Simulation summary

Formula	Symmetry	Case	Theory	Remark	Result
trigonal ZnBe<sub>5</sub>N<sub>4</sub>	P3m1	-	r2SCAN meta-GGA	-	shear modulus 142 GPa; Young's modulus 347 GPa
orthorhombic LiCu<sub>5</sub>Al<sub>6</sub>Te<sub>12</sub>	P222<sub>1</sub>	-	r2SCAN meta-GGA	-	bulk modulus 51 GPa
tetragonal RbMgP	P4/nmm	-	r2SCAN meta-GGA	-	magnetic moment 0.00 μB per atom
orthorhombic MgBe<sub>3</sub>O<sub>4</sub>	Pca2<sub>1</sub>	-	HSE06 hybrid DFT	-	formation energy -2.80 eV per atom
double perovskite Sr2AlTaO6	Fm-3m	-	r2SCAN meta-GGA	-	formation energy -3.37 eV per atom
LiRh2Al	Fm-3m	-	r2SCAN meta-GGA	-	energy given off on taking up N2 2.80 eV per molecule; mass that the first step takes up as N2 1.7 %
rhombohedral AlRhO<sub>3</sub>	R-3	non-spin-polarized	r2SCAN+U	-	volume 9.6 Å³ per atom
monoclinic CaBe<sub>5</sub>P<sub>4</sub>	P2/m	-	diffusion Monte Carlo on cohesion (with LDA's fixed nodes, against r2SCAN)	-	correction by diffusion Monte Carlo to the cohesive energy -0.32 eV per atom
orthorhombic ZrW<sub>2</sub>B<sub>4</sub>	Immm	-	r2SCAN meta-GGA	-	magnetic moment 0.00 μB per atom
rhombohedral AlTi<sub>2</sub>N<sub>3</sub>	R3m	-	r2SCAN meta-GGA	-	density 4.48 g/cm³; energy above competing phases 144 meV/atom; cohesive energy 6.25 eV/atom; states at Fermi level 0.24 per eV per atom
trigonal ScBe<sub>2</sub>CN	P3m1	-	r2SCAN meta-GGA	-	shear modulus 185 GPa; Young's modulus 425 GPa
cubic TmFePt<sub>4</sub>	F-43m	-	r2SCAN meta-GGA	4f moments left out	largest atomic moment 3.47 μB; magnetisation 0.00 T; size of the spin polarisation at Fermi level 0.00 %
orthorhombic VPd<sub>2</sub>	Pnma	(210) face	r2SCAN meta-GGA	-	work function 4.49 eV
tetragonal MgFe<sub>3</sub>Cu<sub>2</sub>Al<sub>4</sub>	P4/mmm	-	r2SCAN+rVV10	-	largest atomic moment 2.07 μB; magnetisation 0.00 T; size of the spin polarisation at Fermi level 0.00 %; lead of parallel spins over the best other order -37 meV per magnetic atom
orthorhombic SrNiN	Cmcm	-	r2SCAN meta-GGA	-	formation energy -0.60 eV per atom
zinc orthosilicate phase II	-	-	GGA-PBEsol	-	magnetic moment 0.00 μB per atom